Simulation summary

At the HSE06 on r2SCAN geometries level, an O atom (bonded to 3 Ga; 3.35 Å from the defect) at interstitial H (charge -1; as H on metal; nearest metals In at 1.8 Å, Zn at 2.0 Å, Ga at 2.9 Å, Ga at 3.0 Å and Ga at 3.2 Å) in am-InGaZnO4 (remark: such values missed their lab check; a learned potential made the glass; usually not the lowest form at this charge; includes a lasting rearrangement of the glass) shows a quadrupole coupling C_Q of ¹⁷O of 4.13 MHz.